When intermetallic CuGa (space group #123) is calculated with PET-MAD-S 1.6 (machine-learned potential), the lowest optical phonon at the zone centre (negative if imaginary) is 127.0 cm⁻¹. We ran PET-MAD-S 1.6 (machine-learned potential) on TiNbSi4 (titanium niobium silicide) (space group #11) and found that its lowest optical phonon at the zone centre (negative if imaginary) is 148.5 cm⁻¹. When Sc5AlN6 (space group C2/m) is calculated with PET-OMAD-S+D3(BJ) (machine-learned potential), the lowest optical phonon at the zone centre (negative if imaginary) is 187.1 cm⁻¹. When alpha-beryllium chloride (space group #72) is calculated with MACE-MPA-0+D3(BJ) (machine-learned potential), the lowest optical phonon at the zone centre (negative if imaginary) is 63.29 cm⁻¹. When B2 WMo (-3% uniaxial strain along [111]) is calculated with EAM (force field), the lowest optical phonon at the zone centre (negative if imaginary) is 187.5 cm⁻¹. When orthorhombic perovskite barium titanate (+3% uniaxial strain along [010]) is calculated with rigid-ion Morse (force field) (remark: doubtful), the lowest optical phonon at the zone centre (negative if imaginary) is 179.1 cm⁻¹. When GaAlAsSb (space group #25) is calculated with GGA-PBE, the lowest optical phonon at the zone centre (negative if imaginary) is 66.42 cm⁻¹. When In2GaAlSe6 (indium gallium aluminum selenide) (space group #146) is calculated with MACE-MPA-0 (machine-learned potential), the lowest optical phonon at the zone centre (negative if imaginary) is 31.59 cm⁻¹.